DFT results

When trigonal RbNaRuF₆ (space group P312, #149) is calculated with WC, the maximum spin magnetic moment on a single atom is 1.526 μB.
When trigonal Mo₂VSnSe₈ (space group P3m1, #156) is calculated with r2SCAN+rVV10, the magnetic moment per atom is 0.10 μB per atom.
We ran PET-OMAD-S (machine-learned potential) on Ge2SnC2 (space group C2/m) (remark: doubtful: it relaxed to a cell whose proportions differ from the given one's by over 8%) and found that its average volume per atom is 14.8 Å^3/atom.
When HfZr3Co4Pt4In4 (space group P-43m) (spins tetrahedral) is calculated with r2SCAN meta-GGA, the electronic density of states near the Fermi level (within about 0.4 eV) is 0.276 states/eV per atom and the maximum spin magnetic moment on a single atom is 1.790 μB.